| compound | symmetry | functional | result |
|---|---|---|---|
| WNi2Ru2 | C2/m | r2SCAN | crystallographic density Dx 13.01 g/cm³; average nearest-neighbour interatomic distance 2.550 Å; unit cell dimension a 8.270 Å; lattice parameter b 3.707 Å; c lattice constant 5.821 Å; lattice parameter β (conventional cell) 133.9 ° |
| MgTa2Se2S2 | Pnnm | r2SCAN | crystallographic density Dx 7.469 g/cm³; average nearest-neighbour interatomic distance 2.512 Å; unit cell dimension a 5.874 Å; lattice parameter b 13.37 Å; c lattice constant 3.444 Å; mean S–neighbor distance (4 nearest neighbors) 2.479 Å |